First-principles data

According to r2SCAN+rVV10, the reaction O-H* + EtI → O-C2H5* + HI (EtI = iodoethane) on methylated amorphous SiO2 (a model of SiOCH), with 2.8 Si-CH3 and 1.4 OH per nm² (1.45 nm² cell) (remark: one patch of a glass that a learned potential made; the slab may have a lower form) has a q$_{Bader}$ of the reacting O atom at the transition state of -1.42 e, a q$_{Bader}$ of the reacting H atom at the transition state of 0.60 e, a q$_{Bader}$ of the reacting C atom at the transition state of 0.05 e and a q$_{Bader}$ of the reacting I atom at the transition state of -0.57 e.